First-principles data

Crystal	Space group	Case	Theory	Result
HfCuIn	P-62m	+1.5% biaxial strain in the (0001) plane	BLYP	DOS near E$_F$ (about ±0.2 eV) 0.498 states/eV per atom; strain energy 3.380 meV per atom; average in-plane stress (σ$_{xx}$ + σ$_{yy}$)/2 (tensile > 0) 1.730 GPa
V8Ge	I4/mmm	on the lattice of Mn8Ge	r2SCAN+rVV10	DOS near E$_F$ (about ±0.2 eV) 0.978 states/eV per atom